Calculated properties

* Ca$_{2}$RhLiN (P4/mmm): PET-OMat-S (machine-learned potential) Hill shear modulus 36.23 GPa, Young's modulus E in the Hill approximation 90.81 GPa, single-crystal elastic constant C11 102.4 GPa, single-crystal elastic constant C12 9.82 GPa, single-crystal elastic constant C13 36.06 GPa, single-crystal elastic constant C33 245.9 GPa
* Ru$_{2}$RhAl$_{3}$ (Cmmm): LDA (remark: doubtful: it includes the strain energy of another functional's geometry) E$_{form}$ -0.82 eV atom⁻¹
* TaW2MoP4 (P-6m2): WC N(E) within ~0.2 eV of E$_{F}$ 0.413 states/eV per atom
* TiRh2Al3 (P4/mmm): r²SCAN electrical resistivity at 300 K 18.2 μΩ cm
* Ba2ZnWS6 (Fm-3m): GGA-PBEsol lowest ω$_{opt}$(Γ) (< 0 if imaginary) -97.99 cm⁻¹
* ordered CoSn$_{1.5}$Ge$_{0.5}$ (Pn$\bar{3}$m): GGA-PBEsol theoretical electronic band gap 0.00 eV
* KNa$_{2}$As (Fm$\bar{3}$m): WC harmonic mean of the directional hole effective masses 0.196 m0
* ordered K$_{1.5}$Li$_{1.5}$P (R$\bar{3}$m): r2SCAN+D4 (remark: without LO-TO splitting) highest Γ-point phonon frequency 567 cm⁻¹